DFT results

dihafnium silicide (10-10) (space group P-62m, hexagonal), 6.3 Å film by HSEsol → density of states within about 0.2 eV of the Fermi level 0.918 states/eV per atom